Calculated properties

At the r2SCAN+rVV10 level, BiY4SbSe2 [P2/m] shows a states at the Fermi level of 0.38 per eV per atom.

According to r2SCAN, In5YSr4 [P4/mmm] has a states at the Fermi level of 0.49 per eV per atom.